{"compound": "Ba2LaNi3O7", "space_group": "Pmmm", "method": "PBE", "ΔE_f [eV per atom]": -1.85}
{"compound": "SrFI", "space_group": "P63/mmc", "method": "revPBE", "ΔE_f [eV per atom]": -2.93}
{"compound": "B4N3P", "space_group": "Pmm2", "method": "PBE+D4", "remark": "doubtful: it includes the strain energy of another functional's geometry", "ΔE_f [eV per atom]": -0.52}
{"compound": "Hf3WSi2", "space_group": "C2", "method": "AM05", "ΔE_f [eV per atom]": -0.66}
{"compound": "MnFe2Co", "space_group": "P3m1", "method": "PBE", "ΔE_f [eV per atom]": 0.06}
{"compound": "AlB5N6", "space_group": "P3m1", "method": "PBE+D3(BJ)", "ΔE_f [eV per atom]": -0.83}
{"compound": "Cu2OSe", "space_group": "P-4m2", "method": "PBE+D3(BJ)", "remark": "doubtful: it includes the strain energy of another functional's geometry", "ΔE_f [eV per atom]": -0.22}
{"compound": "Hf5Si3", "space_group": "P63/mcm", "experiment": "formation enthalpy = -559 kJ/mol (298 K)", "method": "PBE", "ΔE_f [eV per atom]": -0.74}